First-principles data

Calculations on P63/mmc Hf(0001) on Pa-3 MgSe2(100) with r2SCAN+rVV10 with HSE06 band edges (remark: this method failed a lab check: a barrier's change between two metals on one substrate) yield an electron barrier of 0.624 eV and a hole barrier of 2.04 eV.
With r2SCAN+rVV10, we obtain for Fm-3m Pt(111) on Pnma SnSe(100) (remark: this method failed a lab check: work of separation) a work of separation of 1.58 J/m².